According to r²SCAN+rVV10, LiAlSi (F-43m) has a density of 2.00 g/cm3, an energy above the convex hull of competing phases of -108 meV atom⁻¹ and a cohesive energy of 3.64 eV/atom. According to PBE-D3, AlAsO4 (framework type CHA) with Cd and a charge-balancing H⁺ has a magnitude of the NH3 adsorption energy of 140 kJ/mol, a magnitude of the H2O adsorption energy of 82.0 kJ/mol, a magnitude of the PH3 adsorption energy of 102 kJ/mol and a D_f of 2.7 Å.